Calculated properties

When initially clean monoclinic ZrO$_2$($\bar{1}$11) with 5.3 HCl per nm² adsorbed (surface unit cell of 1.33 nm²) is calculated with r2SCAN+rVV10 (remark: a rebuilt layer, which a real surface needn't reach; from a provisional projection), the mean ICOHP of the intact back bonds to Zr before the modification (surface O bonded to 1 H of the added atoms) is -4.59 eV and the mean ICOHP of the intact back bonds to Zr after the modification (surface O bonded to 1 H of the added atoms) is -3.27 eV.